vanadium disilicide (P6₂22), C40-type, [101̄0] tensile loading, transverse and shear stresses relaxed by r2SCAN meta-GGA (remark: this method missed its lab check) → ideal tensile strength σ_ideal at the first Cauchy stress maximum 26.7 GPa, theoretical strength as a fraction of the modulus of elasticity E 0.070
hydroxylated m-HfO₂(001) surface at a bridging OH coverage of 7.6 nm⁻², band of the antisymmetric Hf-O stretch of OH bonded to two Hf (mixed with the bend of OH bonded to two Hf; one mode per cell) at the reacting site after the step O-H* + (O)2HfCl2* → (O)3HfCl* + HCl (earlier: HfCl4 binds at O-H and loses Cl as HCl, then the grafted group loses Cl as HCl to another O-H; one surface proton had also moved), cell area 1.1 nm² by DFT (PBEsol) (remark: not checked against measurements; the product may have lower forms; less sure, as it couples to atoms that were held) → integrated IR absorption intensity per cell, polarised along the surface normal 4.1 km/mol
gaseous ZrI4 by ωB97X-D3(BJ) → magnitude of the dipole moment 0.00 D
polar orthorhombic (Pca21) HfO2 with Y on 6.25% of the cation sites and compensating vacancies on 1.56% of the O sites, (111) film at +1% biaxial strain, one quasi-random Hf30Y2O63 cell, lowest unconstrained path found for polarization reversal in 32 formula units by HSE06 on r2SCAN+rVV10 geometries (remark: the saddle is unconfirmed) → calculated energy band gap (at the transition state) 5.51 eV
elementary step Al(Me-amd)Cl₂* → AlCl₂* + Me-amd* on the Al-terminated NiAl(100) surface, Me-amd: N,N'-dimethylacetamidinate by harmonic transition-state theory on r2SCAN+rVV10//rev-vdW-DF2 (remark: the same calculation in rev-vdW-DF2 missed its lab check on barriers; a lower minimum than the products' lies just after the saddle) → log10(k_rev/s⁻¹) at 300 °C, per site at unit coverages 10.2
sublimation Ti2(C7H12N3)4(NtBu)2(s) → Ti2(C7H12N3)4(NtBu)2(g) (C7H12N3 has SMILES C1CN=C2[N-]CCCN2C1), molecular solid, Pbca (No. 61), 4 formula units per unit cell by r2SCAN+rVV10//rev-vdW-DF2 (remark: the same calculation in rev-vdW-DF2 missed its lab check on differences between like compounds) → sublimation energy at 0 K without ZPE 236.4 kJ mol⁻¹, Δ_subH at 298 K (approximated by static Δ_subE − 2RT) 231.4 kJ mol⁻¹
a-GaZnO (Ga:Zn = 2:1), O atom (bonded to 3 Ga and 1 Zn; to 3 Ga without the defect; 2.14 Å from the defect) at an O vacancy (charge +2; the missing O was bonded to 2 Ga and 1 Zn; nearest metals Ga at 1.9 Å, Ga at 2.2 Å, Zn at 2.5 Å, Ga at 3.4 Å and Ga at 3.5 Å) by HSE06 on r2SCAN geometries (remark: such values missed their lab check; a learned potential made the glass) → ¹⁷O C_Q 2.46 MHz
a-La₂Si₂O₇, reaction Si-O + H2 → Si-H + H-O of one molecule with one Si-O bond, one typical bond, r(Si–O) = 1.61 Å, CN(attacked Si) = 4 O, CN(leaving O) = 1 Si + 2 La, θ at O = 100°, 143° relative to the bond by r2SCAN on r2SCAN+rVV10 geometries (remark: the same calculation in r2SCAN+rVV10 missed its lab check on reaction energies; a learned potential made the glass; other bonds change too; the search is unsure in glasses with a metal; the attacked bond doesn't fully break) → energy of reaction from the separated gas molecule and glass, negative when energetically favored 1.23 eV
adsorbed N₂ on Ru(0001) bearing 1.3 preadsorbed 2,4-dimethylpentadienyl (dmpd) groups per nm², 1.59 nm² cell, dmpd: 2,4-dimethylpentadienyl by RPBE//rev-vdW-DF2 (remark: the same calculation in rev-vdW-DF2 missed its lab check on clean surfaces; the clean surface's cell may differ in width) → ΔE_ads relative to the clean surface (positive = weaker adsorption) 0.02 eV
Si vacancy with 3 N in place of 3 C beside it near the interface of SiO2 on the polar faces of 4H-SiC, d = 3.2 Å into 4H-SiC, interface 1: SiO₂/Si-face 4H-SiC(0001) by HSE06 hybrid DFT (remark: one site in one model; the defect moves or rebonds away from this site; not checked against measurements) → passivation reaction energy (negative if exothermic) exchanging atoms with N2 molecules and graphite (Fermi level at mid-gap of 4H-SiC) -8.83 eV
C on O's site with added H near the interface of amorphous SiO2 on amorphous InGaZnO4 (model 2), 3.4 Å into the amorphous InGaZnO4 from interface 2 by r2SCAN meta-GGA (remark: one site in one model; includes a wider rearrangement of the stack; an unsure charge correction; its depth differs with its charge; the passivant doesn't stay bonded at the defect; not checked against measurements) → ΔE_pass relative to H₂ molecules, EF at mid-gap of a-InGaZnO₄ (negative = exothermic) -1.28 eV
indium gallium zinc oxide (P2/m), W-on-In substitution neighboring a Zn-on-Ga antisite defect, cation-ordered structure, In site coordinated by 6 O, average distance 2.19 Å, total magnetic moment 1 μB for q = +1 and 2 μB for q = 0, metastable configuration for q = +1 by HISS (remark: such values missed their lab check) → reorganization energy in charge state +1, from the optimized geometry of charge state 0 1.05 eV, electron–phonon coupling strength (Huang–Rhys factor) in charge state +1, from the geometry of charge state 0 22, ħω_eff, charge state q = +1, along the +1/0 configuration coordinate 42 meV, reorganization energy in charge state 0, from the optimized geometry of charge state +1 1.08 eV, electron–phonon coupling strength (Huang–Rhys factor) in charge state 0, from the geometry of charge state +1 24, ħω_eff, charge state q = 0, along the +1/0 configuration coordinate 41 meV
copper (Fm3̄m), Ir substitutional, 108-atom host supercell by r2SCAN meta-GGA → local magnetic moment on Ir 0.00 Bohr magnetons
bare Rh(111), N atom (in C2H6N; bonded to 2 C, and to 2 Rh of the surface) of the adsorbed product of the step SiMe3* → SiMe2* + Me* (earlier: SiMe3(NMe2) dissociates at its bond to NMe2), coverage 1.01 per nm² by r2SCAN ΔSCF on r2SCAN+rVV10 geometries (remark: not checked against measurements; the product may have lower forms) → core-level N 1s binding-energy shift (relative to N bonded to 2 C and Si in gaseous SiMe3(NMe2), after adding the adsorbate-free surface's work function) -0.22 eV, initial-state term of the nitrogen 1s core-level shift (CLS) after adding the adsorbate-free surface's work function, taking nitrogen bonded to 2 C and Si in an isolated (CH₃)₃SiN(CH₃)₂ molecule as zero 3.29 eV, N 1s XPS shift, final-state part (ref. N bonded to 2 C and 1 Si in SiMe3(NMe2) gas, Φ of adsorbate-free surface added) -3.51 eV
perovskite BaTiO3 with 2 Na for Ba and 2 Ta for Ti in 8 formula units, one quasi-random cell, stress-free, space group Cm, pseudocubic axes a ≤ b ≤ c by PBEsol on r2SCAN+rVV10 geometries (remark: not checked against measurements) → mean Born dynamical charge of oxygen in the a direction -3.07 e, mean oxygen dynamical effective charge along the b axis -3.07 e, site-averaged BEC of O along c -2.90 e
cleavage of the Ga–As bond by aqueous OH⁻ in the GaCl₂(H₂O)-AsH₂ cluster model of GaAs, extra explicit H2O: 3, etchant: 1 mol/L, reaction type: hydrolysis by ωB97M-V/C-PCM//B3LYP-D4 (remark: this method missed its lab check; the metal has fewer neighbors than in many solids, so may react far more easily than its film; the metal may hold too few waters; ωB97M-V's barriers on metals are below measured ones) → decadic logarithm of the Eyring–Polanyi rate per bond in s⁻¹ at 25 °C with etchant at 1 mol dm⁻³ -4.0
near-interface Si vacancy at pseudomorphic Ge on Si(001), 7.5 Å deep on the Si side of interface 1, 4 Si bonds at the site by HSE06 hybrid DFT (remark: one site in one model; one charge is only metastable; this method missed its lab check) → ε(0/-1) − E_VBM, Ge -0.21 eV, depth of the (0/-1) transition level below the Ge conduction band edge 0.66 eV, ε(0/-1) − E_VBM, Si 0.75 eV, depth of the (0/-1) transition level below the Si conduction band edge 0.38 eV, ε(-1/-2) − E_VBM, Ge -0.10 eV, depth of the (-1/-2) transition level below the Ge conduction band edge 0.54 eV
reaction Mo(C6H6)2* → Mo(cyclo[CCHCHCHCHCH])(C6H6)* + H* on Si-terminated tetragonal MoSi2(112) precovered with 4.8 I per nm², surface cell area 1.65 nm² by harmonic transition-state theory on RPBE//rev-vdW-DF2 (remark: the surface itself rearranges; the layer rearranges into a higher form than its reference, and a lower one may exist; any barrier to entering the layer is left out; only an estimate, as no saddle converged; may be too fast, as any rise to the separated fragments isn't counted) → log10 of the reactive sticking probability at 300 °C, assuming no blocking by the layer -29.4
polar Pca2₁ phase of Hf₀.₂₅Zr₀.₇₅O₂ with 6.25 cat.% Sr and compensating vacancies on 3.12% of O sites, cell and ions relaxed to zero stress, single Zr₂₃Hf₇Sr₂O₆₂ SQS cell by r2SCAN meta-GGA (remark: not checked against measurements) → lattice parameter a 5.301 Å, cell parameter b 5.068 Å, cell length c 5.140 Å
interfacial F at coincident Cu(111)/3C-SiC(1̄1̄1̄) (C-terminated), 1 solute per 0.72 nm², 13:9 surface unit cell match, twist angle 13.9°, SiC strain -1.4% and -1.4% by DFT (PBEsol) (remark: not checked against measurements; an idealized interface, with no sites tried inside the SiC) → ΔE_seg for the most stable segregation site, bulk Cu substitutional reference (negative = attractive) -0.52 eV
electron-impact appearance of Fe(CO)₃⁺ from gaseous Fe(CO)₃(thf), with neutral THF and 2 e⁻ as co-products, thf: tetrahydrofuran by r2SCAN-D4//ωB97X-D3(BJ) (remark: not checked against measurements) → Eth (thermochemical, 0 K) 8.97 eV
amorphous In-Zn oxide (In:Zn = 1:5), In atom (neighbours O at 2.11, 2.12 and 2.18 Å; nearest metal Zn at 2.85 Å; 1.72 Å from the defect) with the most spin in its sphere at an O vacancy with one H 2.7 Å away (charge 0; as H on metal; the missing O was bonded to 1 In and 2 Zn; the metals nearest to the vacant site are In at 1.7 Å, Zn at 2.2 Å, Zn at 2.5 Å, Zn at 2.6 Å and Zn at 3.1 Å) by LAK on r2SCAN geometries (remark: a learned potential made the glass; this form is never the stable one in HSE06) → local s spin magnetization inside the PAW sphere 0.146 electrons, on-site p spin magnetisation within the PAW radius 0.108 electrons, d-orbital spin population in the atom's PAW sphere -0.006 electrons
interstitial C near the interface of Al2O3 on 4H-SiC(0001), 3.1 Å into the amorphous Al2O3 from interface 1, the Si face, (0001), of 4H-SiC against Al2O3, bonded to 1 Al + 2 O at charge +2, bonded to 4 Al at charge -4 by HSE06 hybrid DFT (remark: one site in one model; includes a wider rearrangement of the stack; the defect moves or rebonds away from this site; not converged with the cell's size; its depth differs with its charge; this method missed its lab check) → defect effective U parameter centered on charge state -3 0.88 eV
rupture of the Si–N bond of Si(CH₃)₃-NHSiH₃ (a molecular model of SiCN) in water on attack by HO₂⁻ (whose O–O linkage stays intact), direct reaction in 1 M etchant without forming an adduct, 3 extra explicit solvent waters by PBE0-D3(BJ)/SMD//B3LYP-D4 (remark: this method missed its lab check; the change with temperature is unreliable; ωB97M-V's Si-N barriers are far below those from measured etch rates) → decadic logarithm of the Eyring–Polanyi rate per bond in s⁻¹ at 80 °C with etchant at 1 mol dm⁻³ -1.3
bare β-Ga₂O₃(010), ordered monolayer of the thiol C8H18S (R-SH → RS* + H*, R = octyl, H* on a surface anion), Γ = 4.37 molecules nm⁻², 3/cell by r2SCAN+rVV10 on rev-vdW-DF2 geometries (remark: not checked against measurements; the uncoated surface has a lower, rebuilt form) → reaction energy per molecule relative to the uncoated surface and gas-phase molecules (negative = favorable) -2.72 eV
amorphous oxide with a metal composition of In:Ga:Zn = 1:2:1, Ga atom (bonded to 4 O; 2.81 Å from the defect) at an O vacancy with one H 3.9 Å away (charge -1; as H on metal; the missing O was bonded to 1 In and 2 Ga; the metals nearest to the vacant site are In at 1.4 Å, Ga at 1.7 Å, Zn at 2.2 Å, Ga at 2.8 Å and Zn at 3.6 Å) by r2SCAN meta-GGA (remark: not checked against measurements; a learned potential made the glass; metals trap two of the electrons, and in HSE06 such forms are almost never as stable as charge +1; without the cell's charged background, about 0.2 eV higher per unit of positive charge; with the core hole its sign may differ) → initial-state chemical shift of the Ga 1s binding energy from its mean in the defect-free film -0.05 eV, initial-state Ga 1s core-level binding energy shift relative to the same atom in the defect-free structure 0.27 eV
gaseous InCl3(NCMe), name: (acetonitrile)trichloroindium by binary-encounter-Bethe (BEB) theory on G0W0 levels//ωB97X-D3(BJ) (remark: not checked against measurements) → total ionization cross section at an incident electron energy of 12 eV 0.586 Å², total ionization cross section at an incident electron energy of 15 eV 3.33 Å², total ionization cross section at an incident electron energy of 20 eV 7.92 Å², total ionization cross section at an incident electron energy of 30 eV 14.3 Å², total ionization cross section at an incident electron energy of 50 eV 19.6 Å², total ionization cross section at an incident electron energy of 70 eV 20.6 Å²
Zn at the symmetric Σ5 (310)[001] tilt GB in W (bcc), substitutional at W site, 1.26 solute atoms/nm² by r2SCAN meta-GGA → closest Zn-W approach 2.58 Å, q_Bader(Zn solute) -0.16 e, expansion normal to the boundary relative to the clean boundary -0.02 Å
OH⁻-mediated aqueous cleavage, with N(CH₃)₄⁺, of the Si-Si bond of SiHF-Si on a cage edge, in a ten-atom silicon cluster model capped with H mimicking a (100) face, extra explicit H2O: 3, etchant: 1 mol/L, preassociated, mechanism: associative by ωB97M-V/SMD//B3LYP-D4 (remark: this method missed its lab check; no saddle was found, so a constrained structure stands in for it) → first transition-state free energy with respect to infinitely separated reactants (silicon–oxygen bond formation and hydrogen transfer, 25 °C) 23.9 kJ mol⁻¹, relative Gibbs energy of TS2 (Si-Si cleavage, 25 °C, separated reactants = 0) -26.1 kJ mol⁻¹
the gas-phase protolysis IrCl(CO)3 + H2O2 → Ir(OOH)(CO)3 + HCl by CCSD(T)//ωB97X-D3(BJ) (remark: the same calculation in ωB97M-V missed its lab check on transition metals' reaction enthalpies) → ΔrH(298 K) 67.3 kJ mol⁻¹
one Nb atom on free-standing monolayer 1H-MoSe2 with one Se vacancy in the upper face, where it lands from above, in a periodic sheet of 80 atoms by r2SCAN+rVV10 → HOMO level, with the atom-side vacuum level as zero -4.52 eV, absolute LUMO level on the vacuum scale, atom side -3.88 eV
threefold-coordinated Ge with two Si and one Ge neighbours and an unpaired dangling bond, near SiO₂ on relaxed Si₀.₅Ge₀.₅(001), 0.5 Å into the Si0.5Ge0.5 from interface 2, total charge 0, reaction: Ge• + NH3 → Ge-NH2 + H by RPBE (remark: one path at one site in one model; the bonds that change differ from those named; the released atom ends up bonded, not free; not checked against measurements) → back-reaction barrier, Eb,rev 0.27 eV